DFT results

Formula  System  Method  Remark  Result
a free-standing (011) film of 8 cation layers cut from polar orthorhombic (Pca21) HfO2  polar axis c, with 1 × (Cl⁻ added on the positive face and H⁺ added on the negative face) per 37 Å² cell  r²SCAN+rVV10  not checked against measurements  mean bond length in cation layer 1 (counted from the polarization's positive face) 2.121 Å; mean bond length in cation layer 2 (counted from the polarization's positive face) 2.126 Å; mean bond length in cation layer 3 (counted from the polarization's positive face) 2.134 Å; mean bond length in cation layer 4 (counted from the polarization's positive face) 2.131 Å; mean bond length in cation layer 5 (counted from the polarization's positive face) 2.131 Å; mean bond length in cation layer 6 (counted from the polarization's positive face) 2.129 Å
freestanding (1̄01)-oriented monoclinic Hf₀.₅Zr₀.₅O₂ (P21/c) thin film with a thickness of 8 cation layers  Hf/Zr alternating plane by plane, 1×2 in-plane cell, unpassivated  r²SCAN+rVV10  not checked against measurements  mean bond length in cation layer 1 (counted from the surface, mean of both faces) 2.036 Å; mean bond length in cation layer 2 (counted from the surface, mean of both faces) 2.132 Å; mean bond length in cation layer 3 (counted from the surface, mean of both faces) 2.154 Å; mean bond length in cation layer 4 (counted from the surface, mean of both faces) 2.132 Å
isolated slab with 8 metal-atom layers built from bulk ferroelectric Pca21 ZrO₂ in the (011) orientation  c as the polar axis, 1×2 slab, 1 O²⁻ removed from the negative side and placed on the positive side in each 76 Å² cell  r²SCAN+rVV10  not checked against measurements  mean bond length in cation layer 1 (counted from the polarization's positive face) 2.082 Å; mean bond length in cation layer 2 (counted from the polarization's positive face) 2.160 Å; mean bond length in cation layer 3 (counted from the polarization's positive face) 2.162 Å; mean bond length in cation layer 4 (counted from the polarization's positive face) 2.154 Å; mean bond length in cation layer 5 (counted from the polarization's positive face) 2.148 Å; mean bond length in cation layer 6 (counted from the polarization's positive face) 2.144 Å